Computed values

compound & symmetry & theory & remark & Debye temperature from elastic constants [K] \\
\hline
NiFe$_{5}$Hf$_{6}$ & Immm & GGA-PBEsol & - & 312.9 \\
Ru$_{2}$Y$_{4}$Mg$_{3}$ & P2/m & GGA-PBEsol & - & 246.9 \\
InAgAuY & Imm2 & r²SCAN & - & 189.8 \\
Al$_{4}$Ca$_{3}$SrO$_{10}$ & P1 & rigid-ion Morse (force field) & - & 580.7 \\
Sn2PbCdTe4 & Cmmm & GGA-PBEsol & - & 186.4 \\
Na3CrSiCO7 & P21/m & GGA-PBEsol & - & 489.8 \\
ZnMnF$_{4}$ & P2$_{1}$/c & GGA-PBEsol & not the ground state & 385.9 \\
Pd$_{5}$NiCo$_{6}$Fe$_{3}$ & Cm & MACE-MPA-0 (machine-learned potential) & - & 387.1 \\
In$_{2}$Ti$_{3}$Se$_{6}$ & C2/m & GGA-PBEsol & - & 258.0 \\
Ga$_{2}$TeSe$_{4}$ & I4/m & PBEsol+D3(BJ) & - & 243.0 \\
TaSc$_{4}$P$_{4}$N & Immm & MACE-MPA-0 (machine-learned potential) & - & 527.1 \\
Al$_{2}$InBP$_{4}$ & Amm2 & GGA-PBEsol & - & 472.4 \\
TiNbMo4 & Cmmm & GGA-PBEsol & - & 443.2 \\
WNb$_{11}$ & Immm & GGA-PBEsol & - & 240.5 \\
Nb₂WTiO₈ & Cmmm & GGA-PBEsol & - & 571.6 \\
Pd$_{2}$FeS$_{2}$ & Ibam & PET-OMat-S (machine-learned potential) & - & 292.2 \\
In$_{2}$AlPdRhPtZr$_{3}$ & Pm & r²SCAN & - & 339.8 \\
In5As2Sb3 & Imm2 & MACE-MPA-0 (machine-learned potential) & - & 187.9 \\
Sr₂AsBr & I4₁/amd & SOGGA & - & 231.0 \\
TaW5Mo & Fmm2 & GGA-PBEsol & - & 361.7 \\
NiPtZr$_{2}$ & Pmn2$_{1}$ & r²SCAN & - & 261.9 \\
Al$_{2}$Si$_{2}$S$_{5}$O & Cm & HSE & - & 555.7 \\
Ru3Ga2Al & Cmmm & GGA-PBEsol & - & 467.8 \\
Ti$_{3}$Hf$_{2}$Ge$_{4}$ & P2$_{1}$/c & GGA-PBEsol & - & 423.9 \\
Cs2TeCl4Br2 & I4/mmm & GGA-PBEsol & - & 130.0 \\
VTi$_{3}$C$_{3}$ & Cmcm & GGA-PBEsol & - & 779.0 \\
GaFeV$_{2}$ & Ama2 & GGA-PBEsol & - & 537.0 \\
Ga$_{2}$In$_{3}$AsSb$_{4}$ & Imm2 & GGA-PBEsol & - & 220.7 \\
PbCs$_{2}$Cl$_{2}$Br$_{2}$ & I4/mmm & GGA-PBEsol & - & 124.9 \\
SnCa$_{2}$Ba & Cmcm & GGA-PBEsol & - & 183.2 \\
InCs$_{2}$Br$_{3}$Cl$_{2}$ & Cm & r²SCAN & - & 104.4 \\
Ga$_{2}$CuSc & Cmcm & GGA-PBEsol & - & 400.5 \\